Si, point defect Y_{i}, charge 0, spin 3/2, about Td symmetry, nucleus: Si with 4 Si at 2.30 to 2.35 Å, 4.86 Å from the atom with the most spin, mean of 4 alike / r²SCAN on HSE06 geometries (remark: the ground state is unsure; probably depends on the cell's size) / site spin magnetisation (Voronoi-cell integration) 0.011 electrons